{"formula": "V₆InGe", "sg": "Pm3̄", "xc": "r2SCAN", "computed energy gap [eV]": 0.00}